## AlCuNiZn (P4mm)
HSE results
electronic DOS in a window of about ±0.4 eV centered on the Fermi energy: 0.256 states/eV per atom

## ordered Cd0.25Hg0.75Se (I-42m), substitutional Cl on the Se site, 1 in every 16 substituted
HSE results
substitution energy E_sub: -0.1 eV

## CdGa4O7 (C2/c), Hg substituting for Ga (site 2 of 2), 1 in 8
LDA results
total magnetic moment per cell: 0.999 Bohr magnetons
largest on-site spin moment: 0.329 Bohr magnetons

## BaCu2Si (100) surface (Pmmn), slab thickness = 8.3 Å
HSE results
remark: doubtful
electronic DOS in a window of about ±0.2 eV centered on the Fermi energy: 0.387 states/eV per atom

## MoNbPd4 (110) surface (Pmmm), slab thickness = 4.5 Å
r²SCAN results
average nearest-neighbor distance: 2.603 Å
separation of the film's two opposite outermost atomic planes: 2.385 Å
min. internuclear distance: 2.275 Å

## Co3CuAl4 (P4/mmm), (110) surface, 4.0 Å film
GGA-PBEsol results
E_surf: 2.2 J m-2

## Cr2Mn, (0001) film, about 12 Å thick ({111} on the underlying cubic axes), with W for the outermost Cr
GGA-PBEsol results
workfunction: 3.9 eV

## BrHIn (110) surface (C2/m), slab thickness = 12.7 Å
TM results
remark: doubtful: the cells may differ in a second way, such as a distortion that only some of them made, so their differences needn't come from the stated change
electron affinity: 3.1 eV

## GeO8Sn2Zn2 (C2/m)
AM05 results
CBM effective mass: 0.27 m0

## CdO6Sn5 (Pm), two-dimensional (2D) nanosheet, 2 ML
PBEsol+D3(BJ) results
remark: doubtful
ionisation energy: 3.9 eV

## ordered ZnS0.25Se0.75 (P-4m2), substitutional As on the Se site (site 2 of 2), 1 in every 12 substituted
r2SCAN+D3(BJ)-ATM results
calculated largest energy gap near the Fermi level: 1.726 eV
calculated E_gap (HOMO-LUMO): 0.000 eV

## CN3NbW3 (Cm), substitutional Mo on the W site (next to 1 C and 5 N), 1 in every 9 substituted
r²SCAN results
substitution energy E_sub: -0.4 eV